First-principles data

* Ge2Ni3PdSi2 (space group Pm): DFT-PBE mean distance from the Pd site to its 6 nearest neighbours 2.529 Å